In1 Rh1 Sr1 Zn1(11-20) surface (R3m), thickness t = 8.8 Å
functional: optPBE-vdW
remark: doubtful: it includes the strain energy of another functional's geometry
surface formation energy: 0.83 J m⁻²

Al2 Ga2 N1 P3(11-20) surface (P3m1), thickness t = 7.3 Å
functional: HSE12
CBM depth below vacuum: 3.44 eV

As1 Ca1 N1 Ni1 (P4/nmm), Sr incorporated on the Ca sublattice (SrCa), 1 out of 8
functional: r2SCAN meta-GGA
substitutional energy: 0.23 eV

Al1 Ga3 Mg2 Te8 (C2)
functional: B3PW91
remark: doubtful: it includes the strain energy of another functional's geometry
formation energy referenced to the I-4 phases of MgGa2Te4 and MgAl2Te4: 0.550 meV/atom

Pt2SSe3, sheet
functional: HSE06 hybrid DFT
calculated widest DOS gap near the Fermi level EF: 2.095 eV
calculated gap between the highest occupied and lowest unoccupied levels: 2.095 eV

Al1 Cu4 Ga1 Sc1 Ti1 (P4/mmm), Ge incorporated on the Al sublattice (GeAl), 1 out of 4
functional: GAM
electronic DOS in a window of about ±0.4 eV centered on the Fermi energy: 0.339 states/eV per atom

Co1 O6 Re1 Sr2(010) surface (P2_1/c), thickness t = 8.3 Å
functional: r2SCAN meta-GGA
remark: not the ground state; doubtful
E_vac − EF: 4.34 eV

V5Pd (C2/m)
functional: r2SCAN meta-GGA
volume per atom: 13.4 Å³/atom

Cd1 Mg2 Se3 (Cc), P incorporated on the Se sublattice (PSe) (site 2 of 3), 1 out of 18
functional: TPSSh
calculated widest DOS gap near the Fermi level EF: 1.532 eV
calculated gap between the highest occupied and lowest unoccupied levels: 0.974 eV
total magnetization of the cell: 1 μB
maximum local spin moment: 0.294 μB

Pt2NiCu5 (Pbam), neutral Ni-on-Cu antisite (site 3 of 3), 32-atom cell
functional: r2SCAN meta-GGA
average outward breathing displacement of the defect's nearest neighbours: -0.011 Å
maximum atomic displacement in the host lattice: 0.022 Å

Y2MnPt3Si4 (P-4m2), Mg substituting for Mn, 1 in 4
functional: DFT (PBEsol)
remark: doubtful: the cells may be in different spin or electronic states, so their differences needn't come from the stated change
substitutional energy: -0.30 eV

Ag1 Hf1 Zr1 (P4/nmm), neutral missing Zr atom (VZr), 24-site supercell
functional: r2SCAN meta-GGA
electronic DOS in a window of about ±0.4 eV centered on the Fermi energy: 0.914 states/eV per atom

In7NP3As3 (Imm2), Ga substituting for In (site 7 of 7), 1 in 14
functional: HSE06 hybrid DFT
remark: doubtful: it includes the strain energy of another functional's geometry
substitutional energy: -0.25 eV

ordered Sn0.0625Ge0.6875Si0.25 (P1), neutral missing Ge atom (VGe) (site 11 of 11), 32-atom host supercell, chemical potentials taken from the elemental phases
functional: HSE06 hybrid DFT
remark: doubtful: it includes the strain energy of another functional's geometry
formation enthalpy: 3.34 eV

double perovskite Ba2YSbO6 (Fm-3m), Hf incorporated on the Y sublattice (HfY), 1 out of 4
functional: r2SCAN meta-GGA
remark: doubtful
total magnetization of the cell: 0.555 μB
maximum local spin moment: 0.059 μB

Ag2 Au1 Bi1 Ca4 (R-3m)
functional: r2SCAN meta-GGA
remark: doubtful: the cell and its end members may not have kept one structure
formation energy referenced to the R-3m phases of Ca4Ag3Bi and Ca4Au3Bi: -0.331 meV/atom